Computed values

When atomic S on the Ti(0001) surface (1.9 S atoms/nm², most stable site) is calculated with rev-vdW-DF2 (remark: magnetic, but relaxed without spin), the frozen-host frequency of the lowest-lying of the three vibrational modes of the sulfur atom is 112 1/cm, the median of the three sulfur vibration frequencies in the rigid-lattice approximation is 236 1/cm and the highest of three vibrational eigenfrequencies with only the S atom free to move is 295 1/cm.
We ran r2SCAN on an extra S atom in amorphous TaN (in one cell, at the most stable site, with nearby atoms Ta 2.45, Ta 2.50, Ta 2.55, Ta 2.61, N 2.67, Ta 2.69, N 2.73, Ta 3.06 Å away) (remark: a most stable site has a host atom moved to another place, and a lower one may have been missed; a learned potential made the glass) and found that its S vib. freq. (lowest of 3, fixed host) is 236 1/cm, its S local vibrational mode (LVM) frequency (middle of three, fixed host) is 325 1/cm and its vibration frequency of the stiffest of the three sulfur modes in a static host is 399 1/cm.
We ran rev-vdW-DF2 on subsurface interstitial S under the Si-terminated PtSi(011) surface (axes b < a < c, 1.3 S atoms/nm², most stable site 2.37 to 4.73 Å deep) (remark: metastable, as a structure with a displaced host atom lies lower) and found that its frozen-host frequency of the lowest-lying of the three vibrational modes of the sulfur atom is 332 1/cm, its median of the three sulfur vibration frequencies in the rigid-lattice approximation is 362 1/cm and its highest of three vibrational eigenfrequencies with only the S atom free to move is 409 1/cm.